Calculations on neutral interstitial S in Cu3CaS3 (R-3) (28-atom cell) with r2SCAN+rVV10 yield a density of states within about 0.4 eV of the Fermi energy of 0.542 states/eV per atom.
With vdW-DF-cx, we obtain for the (100) surface of NiIn3 (P42/mnm) (13.5 Å film) (remark: doubtful: it includes the strain energy of another functional's geometry) an E_surf of 0.9 J/m².
With hybrid DFT (HSE06), we obtain for Mn substituting for Sn in Ta3Sn (Pm-3n) (1 in 8) a density of states within about 0.4 eV of the Fermi energy of 0.743 states/eV per atom.
Calculations on Al5Ni4Co (C2/m) with DFT (r2SCAN) yield a cell parameter a of 12.17 angstrom, a b-axis lattice constant of 4.030 angstrom, a unit-cell parameter c of 4.945 angstrom, a calculated density of 6.107 g/cm^3, an average nearest-neighbor distance of 2.447 angstrom and a conventional unit-cell parameter β of 106.0 degrees.
With PET-MAD-S 1.6 (machine-learned potential), we obtain for Al5NAs4 (Cm) a compression modulus of 81 GPa.
Calculations on RuCu5Ni4Co4 (Pm) with hybrid DFT (HSE06) (remark: doubtful: it includes the strain energy of another functional's geometry) yield a ΔEf of 0.0 eV per atom.
With r2SCAN+SOC, we obtain for a RhIrLa2B2N2(001) slab (P-4m2) (22.5 Å film) a density of states within about 0.2 eV of the Fermi energy of 0.211 states/eV per atom.
With HLE17, we obtain for the (001) surface of ZrTaC2 (P4/nmm) (9.1 Å film) (remark: doubtful: the run may have ended in a false, metastable or unconverged electronic or spin state) a work function of 3.9 eV.
Calculations on NbScSi (I4/mmm) with DFT (PBEsol) (remark: without LO-TO splitting) yield an ω_max(Γ) of 328 cm-1.
With WC, we obtain for an AgBa2LiP2(11-20) slab (P-6m2) (6.7 Å film) an E_vac − E_VBM of 2.8 eV.
With DFT (PBEsol), we obtain for Fe substituting for In (next to 4 As) in In6As5Sb (C2) (1 in 24) a cell parameter a of 6.132 angstrom, a b-axis lattice constant of 18.39 angstrom, a unit-cell parameter c of 6.141 angstrom, an average bond length at the dopant site (4 nearest neighbors) of 2.402 angstrom and a lattice volume change on a per-atom basis of -1.283 %.
With GW (G0W0 from PBEsol), we obtain for CdMg2S2Se (Cmc21) a calculated direct band gap of 3.538 eV.